Simulation summary

At the PET-OMat-S (machine-learned potential) level, CoBaF₆ (#166) shows a lowest zone-centre optic mode frequency (negative when imaginary) of 59.51 cm^-1.

At the Tersoff (force field) level, GeSi₅ (#164) (+1% axial strain in the [0001] direction) shows a lowest zone-centre optic mode frequency (negative when imaginary) of 64.66 cm^-1.

At the MACE-MPA-0 (machine-learned potential) level, Ir₄Ru₅Nb₃ (#47) shows a lowest zone-centre optic mode frequency (negative when imaginary) of 87.80 cm^-1.

According to GGA-PBEsol, HfZrCr4 (P-3m1) has a lowest zone-centre optic mode frequency (negative when imaginary) of 100.9 cm^-1.

According to SevenNet-0 (machine-learned potential), PdMo₈ (#139) has a lowest zone-centre optic mode frequency (negative when imaginary) of 62.27 cm^-1.

According to SevenNet-l3i5 (machine-learned potential), ZnTa₃N (#63) has a lowest zone-centre optic mode frequency (negative when imaginary) of 62.23 cm^-1.

According to GFN1-xTB (tight binding), Mo₃WS₆Se₂ (#44) (remark: doubtful: it relaxed to a cell whose proportions differ from the given one's by over 8%) has a lowest zone-centre optic mode frequency (negative when imaginary) of 22.10 cm^-1.

According to PET-OMat-S (machine-learned potential), Zn₂MgCa₃N₂P₂ (#6) has a lowest zone-centre optic mode frequency (negative when imaginary) of 65.95 cm^-1.